compound	space group	method	remark	result
HoP5O14	C2/c	HSE	4f levels left out	theoretical minimum direct energy gap 7.56 eV
Rb2FePu3O12	C2/m	r2SCAN+U	-	avg. Bader vol. (Rb) 31.0 Å^3; avg. Bader vol. (Fe) 7.4 Å^3; avg. Bader vol. (Pu) 13.9 Å^3; avg. Bader vol. (O) 16.2 Å^3